First-principles data

When TiSn2S5Se [No. 156] is calculated with HSEsol, the computed smallest direct gap is 0.926 eV.